Calculated properties

* the aqueous equilibrium [Hf(OH)2(H2O)6]²⁺ + C6H6O3 ⇌ [Hf(C6H5O3)(OH)(H2O)4]²⁺ + 3 H2O, ligand, in any protonation state: maltolate: PBE0-D3(BJ)/SMD//B3LYP-D4 with 12 explicit outer waters (remark: not checked against measurements, and ωB97M-V/SMD's mean absolute error on binding constants is 2.5 log units) log10 equilibrium constant (25 °C) 14.0
* the aqueous equilibrium [TaO(OH)3(H2O)2] + C6H15NO3 ⇌ [Ta(C6H12NO3)(OH)2] + 4 H2O, ligand, in any protonation state: triethanolamine: ωB97M-V/SMD//B3LYP-D4 with 12 explicit outer waters (remark: not checked against measurements, and ωB97M-V/SMD's mean absolute error on binding constants is 2.5 log units) log10 equilibrium constant (25 °C) 8.7, standard reaction Gibbs energy at 25 °C -49.7 kJ/mol
* formation of [Ge(C6H4NO2)(OH)3(H2O)] from [Ge(OH)4] and C6H5NO2 in aqueous solution, ligand, in any protonation state: picolinate: r2SCAN-D4/SMD//B3LYP-D4 with no outer waters (remark: not checked against measurements, and ωB97M-V/SMD's mean absolute error on binding constants is 9.3 log units) log10 equilibrium constant (25 °C) -1.1
* aqueous equilibrium [B(OH)4]⁻ + C6H8O7 ⇌ [B(C6H5O7)(OH)]⁻ + 3 H2O, ligand, in any protonation state: citrate: PBE0-D3(BJ)/SMD//B3LYP-D4 with 12 explicit outer waters (remark: not checked against measurements, and ωB97M-V/SMD's mean absolute error on binding constants is 2.5 log units) log10 equilibrium constant (25 °C) 8.1
* substitution step from [TeO(H3SiO4)(OH)4]⁻ to [TeO(H3SiO4)2(OH)3]⁻ in water (H4SiO4 consumed, H2O released), ligand, in any protonation state: silicate: r2SCAN-D4/SMD//B3LYP-D4 with no outer waters (remark: not checked against measurements, and ωB97M-V/SMD's mean absolute error on binding constants is 9.3 log units) log10 equilibrium constant (25 °C) 0.8
* complexation reaction [Hf(OH)4(H2O)2] + C6H6O ⇌ [Hf(C6H5O)(OH)3(H2O)2] + H2O in aqueous medium, ligand, in any protonation state: phenolate: ωB97M-V/SMD//B3LYP-D4 with 12 explicit outer waters plus a DLPNO-CCSD(T) correction found without them (remark: not checked against measurements, and ωB97M-V/SMD's mean absolute error on binding constants is 2.5 log units) log10 equilibrium constant (25 °C) 2.4
* complex formation in water (C7H6O3 + [WO4]²⁻ → [WO2(C7H4O3)(OH)2]²⁻), ligand, in any protonation state: salicylate: r2SCAN-D4/SMD//B3LYP-D4 with 12 explicit outer waters (remark: not checked against measurements, and ωB97M-V/SMD's mean absolute error on binding constants is 2.5 log units) log10 equilibrium constant (25 °C) 5.0